Calculated properties

Formula; Space group; Theory; Result
fluorite-type AuIn2; -; PBEsol+SOC; "plasma energy 7.1 eV; root mean square Fermi speed 1.12 ×10⁶ m/s; states of both spins at Fermi level 0.35 per eV per atom; electron phonon coupling lambda 0.39; transport electron phonon coupling 0.36; phonon energy below which half of the transport coupling lies 9.4 meV"
Sc2Rh5SiB2; P4/mbm; r²SCAN; "plasma energy 3.2 eV; root mean square Fermi speed 0.52 ×10⁶ m/s; coupling weighted logarithmic mean phonon energy 17 meV; coupling weighted root mean square phonon energy 25 meV; lambda times mean square phonon energy 170 meV²; phonon energy below which half of lambda lies 14 meV"